hydrogen-terminated 4H-SiC(000-1) with one C-H bond per top-layer C atom, etch step (*Si)3CH + HF(g) + H2O(g) → (*Si)3CF + H2(g) + H2O(g) (HF replacing H, with H2O as the proton's relay), 0.98 nm² cell by r²SCAN+rVV10 (remark: on the hexagonally stacked one of this polytype's two terraces) → length of the newly formed C–F bond in the product 1.46 Å